DFT results

C18H16O5 [Cc, monoclinic] / r²SCAN+rVV10 / average Bader volume of C: 9.4 Å3 / average Bader volume of H: 6.4 Å3 / average Bader volume of O: 15.6 Å3
ZnPd8P2 [C2/m, monoclinic] / r²SCAN / V/N: 15 Å3/atom
AgCu7 [P4/mmm, tetragonal] / r²SCAN / unscreened free-electron (Drude) plasma energy: 8.69 eV / minimum Drude plasma frequency over polarization directions: 8.52 eV / quasi-static Q_LSPR (−ε1/ε2) at 633 nm: 1.4 / fraction of incident sunlight absorbed by an opaque specimen: 18 % / luminous transmittance of a 10 nm thick film: 41 % / average interband contribution to Im(ε) in the 800–2500 nm range: 2.4
C7H4AgNO2S2 [P21/c] / r²SCAN+rVV10 / V/N: 12 Å3/atom
SrCa2LaCu [P4/mmm] / r²SCAN / ε2^inter(0.5 eV): 66 / ε2^inter(0.75 eV): 31 / ε2^inter(1 eV): 26 / ε2^inter(1.25 eV): 25 / ε2^inter(1.5 eV): 21 / ε2^inter(2 eV): 9.4
In4RuLa [Cmcm, orthorhombic] / r²SCAN / ε2^inter(0.5 eV): 78 / ε2^inter(0.75 eV): 54 / ε2^inter(1 eV): 38 / ε2^inter(1.25 eV): 30 / ε2^inter(1.5 eV): 24 / ε2^inter(2 eV): 22
OsCsF6 [R-3m, rhombohedral] / r²SCAN / average osmium spin moment with its induced spin polarisation included: 3 μB
In3Pd12Y [P4/mmm, tetragonal] / r²SCAN / Y 4d partial density of states at the Fermi level per eV per Y atom: 0.36 / Pd 4d partial density of states at the Fermi level per eV per Pd atom: 0.65 / In 5s partial density of states at the Fermi level per eV per In atom: 0.18 / In 5p partial density of states at the Fermi level per eV per In atom: 0.17
CuNi2W [P4/mmm, tetragonal] / r²SCAN / position of the reflectivity dip: 460 nm / dip reflectivity R_dip: 51 %
NbRhAuZn [P4mm] / r²SCAN / volume-normalized absorption cross section of a small nanosphere in water (400–700 nm): 15 μm²/μm³ / volume-normalized absorption cross section of a small nanosphere in water (700–1350 nm): 3.8 μm²/μm³
FePTe [P21/c] / r²SCAN / number of electrons in occupied 5p states per Te atom: 4.0 / centre of gravity of the occupied Te 5p states with respect to the top of the valence band: -3.64 eV
LaAsOSe2 [P4/nmm] / r²SCAN+rVV10 / CBM effective mass: 0.16 m₀
ScZrAu [Cmcm] / r²SCAN / V/N: 21 Å3/atom
Ru2HfIn [P4/mmm] / r²SCAN / electric field gradient Vzz at Ru: -2.99 ×10²¹ V/m² / η of the EFG at Ru: 0.00 / Ru quadrupolar coupling constant CQ (absolute value): 33.3 MHz / highest ν_NQR(Ru): 9.99 MHz / electric field gradient Vzz at Hf: 5.09 ×10²¹ V/m² / η of the EFG at Hf: 0.00
ScBeCsTe3 [Cmcm, orthorhombic] / r²SCAN+rVV10 / energy separation between the two highest valence bands: 0.22 eV
MnMg2CaS4 [I4/mmm, tetragonal] / r²SCAN / Mn–S nearest-neighbor distance: 2.51 Å / Mg–S nearest-neighbor distance: 2.64 Å / Ca–S nearest-neighbor distance: 2.69 Å